crystal & space group & method & remark & calculated VBM–CBM gap [eV] \\
\hline
NOF & P212121 & HSE & - & 4.91 \\
TlNpNbO$_6$ & P$\bar{3}$1c & HSE & - & 2.60 \\
Ba$_2$Ga(OH)$_7$ & C2/c & HSE & - & 5.85 \\
Ba$_2$Pd$_2$SbAs & P$\bar{6}$m2 & r²SCAN+rVV10 & - & 0.00 \\
Ca$_3$YTi$_4$O$_{12}$ & Pm & r²SCAN+U & - & 0.00 \\
CmWN$_3$ & Ama2 & HSE & - & 2.39 \\
Na3PrCl6 (sodium praseodymium chloride) & R3 & r²SCAN+rVV10 & 4f levels left out & 5.53 \\
ScUBr6 & C2/m & HSE & - & 1.92 \\
La5Ga4SnSb10 & P1 & HSE & - & 0.00 \\
Ca$_2$C$_2$I & P$\bar{1}$ & HSE & - & 0.00 \\
Cs$_2$Fe$_2$O(PO$_4$)$_2$ & P$\bar{1}$ & r²SCAN+U & - & 3.18 \\
ZrIrPdCu & Pmmm & r²SCAN & - & 0.00 \\